Computed values

When Mo2NiP3 (C2/m) is calculated with DFT (r2SCAN), the resistivity times mean free path along worst axis is 28.5 ×10⁻¹⁶ Ω m².
When K2Hg3Te2 (C2/m) is calculated with hybrid DFT (HSE06), the theoretical least direct gap is 0.54 eV, the theoretical band gap with spin-orbit coupling is 0.34 eV and the theoretical least direct gap with spin-orbit coupling is 0.34 eV.
When La8IrAu2C (P-1) is calculated with DFT (r2SCAN), the net moment is 0.08 μB/atom.
When Ba3Pd4Bi2 (C2/m) is calculated with hybrid DFT (HSE06), the theoretical band gap with spin-orbit coupling is 0.00 eV.
We ran DFT (r2SCAN) on Ba4MgSn3O12 (Im-3m) and found that its colour CIELAB (L*) is 27, its colour CIELAB (a*) is -2, its colour CIELAB (b*) is -10 and its colour CIELAB (C*) is 10.
When CaTa2Ir2 (I4/mmm) is calculated with DFT (r2SCAN), the permittivity at 633 nm (ε1) is 4.0 and the permittivity at 633 nm (ε2) is 13.
We ran DFT (r2SCAN) on Ba2CaB18 (P4/mmm) and found that its interband ε2 (3 eV) is 5.8 and its interband ε2 (5 eV) is 7.8.
We ran DFT (r2SCAN) on Y6Ru5Ag (Immm) (remark: metallic, and in good metals electrons carry most of the heat) and found that its bulk over shear modulus is 2.41, its longitudinal sound speed is 4.65 km/s, its transverse sound speed is 2.40 km/s, its mean sound speed is 2.69 km/s, its Debye temperature is 294 K and its minimum lattice thermal conductivity is 0.71 W/(m K).
We ran r2SCAN+rVV10 on Ba3GeP4 (Pnma) and found that its energy above hull is 37 meV/atom, its cohesive energy is 4.13 eV/atom and its density is 4.54 g/cm³.
When Hf2IrCu (P2_1/m) is calculated with DFT (r2SCAN), the interband ε2 (0.5 eV) is 62, the interband ε2 (0.75 eV) is 60, the interband ε2 (1 eV) is 39, the interband ε2 (1.25 eV) is 32, the interband ε2 (1.5 eV) is 27 and the interband ε2 (2 eV) is 18.
We ran r2SCAN+U on SnW3(PO4)6 (P1) and found that its bulk over shear modulus is 1.43, its longitudinal sound speed is 5.02 km/s, its transverse sound speed is 3.02 km/s, its mean sound speed is 3.34 km/s, its Debye temperature is 413 K and its minimum lattice thermal conductivity is 1.1 W/(m K).
We ran DFT (r2SCAN) on BaAuZn2 (Cmcm) and found that its states at the Fermi level per eV per atom of its element (Ba 5d) is 0.80, its states at the Fermi level per eV per atom of its element (Au 5d) is 0.058 and its states at the Fermi level per eV per atom of its element (Zn 3d) is 0.006.
When RhZn2Ga (P6_3/mmc) is calculated with DFT (r2SCAN), the width of hyperbolic range is 0.00 eV and the mean interband ε2 from 800 to 2500 nm is 24.
We ran r2SCAN+U+rVV10 on SrCa2VCl8 (P2/m) and found that its mean electron mass is 14.00 m_e.
We ran r2SCAN+rVV10 shifted to the HSE06 gap on AgScUSe4 (Imma) and found that its refractive index at 589 nm (along a) is 2.73, its refractive index at 589 nm (along b) is 3.32 and its refractive index at 589 nm (along c) is 2.94.
When ScMgCo4 (F-43m) is calculated with DFT (r2SCAN), the permittivity at 633 nm (ε1) is -12 and the permittivity at 633 nm (ε2) is 20.
We ran DFT (r2SCAN) on Pd14GaAl (P4/mmm) and found that its interband ε2 (0.5 eV) is 89, its interband ε2 (0.75 eV) is 62, its interband ε2 (1 eV) is 47, its interband ε2 (1.25 eV) is 36, its interband ε2 (1.5 eV) is 28 and its interband ε2 (2 eV) is 19.
We ran r2SCAN+rVV10 on Tl2TcCl6 (Fm-3m) and found that its mean field temperature is 27 K, its Curie Weiss temperature is -82 K, its magnon bandwidth is 9.4 meV and its fastest magnon speed is 7.0 km/s.
We ran r2SCAN+rVV10 shifted to the HSE06 gap on KTlSn2Br6 (R3) and found that its refractive index at long wavelengths is 2.14, its electronic permittivity is 4.58, its refractive index at 589 nm is 2.28, its birefringence at long wavelengths is 0.079, its birefringence at 589 nm is 0.099 and its Abbe number is 9.8.
When Cu6AgIn (P-6m2) is calculated with DFT (r2SCAN), the elastic constant (C11) is 178 GPa, the elastic constant (C12) is 121 GPa, the elastic constant (C13) is 91.8 GPa, the elastic constant (C33) is 231 GPa and the elastic constant (C44) is 36.0 GPa.
We ran DFT (r2SCAN) on Hf2MoSb (P4/mmm) and found that its permittivity at 633 nm (ε1) is 9.6 and its permittivity at 633 nm (ε2) is 20.
We ran DFT (r2SCAN) on InAlWO6 (P-31c) and found that its quadrupole coupling size (Al) is 0.095 MHz, its highest NQR line (Al) is 0.029 MHz, its field gradient Vzz (W) is 14.0 ×10²¹ V/m², its field gradient's asymmetry (W) is 0.00, its field gradient Vzz (O) is 4.07 ×10²¹ V/m² and its field gradient's asymmetry (O) is 0.68.
When Sr28In11 (Imm2) is calculated with DFT (r2SCAN), the spin polarisation of current is 97 %.
We ran DFT (r2SCAN) on Zr4Rh3Pd (Pm) and found that its reflectance (450 nm) is 50 %, its reflectance (550 nm) is 51 %, its reflectance (633 nm) is 52 % and its reflectance (650 nm) is 52 %.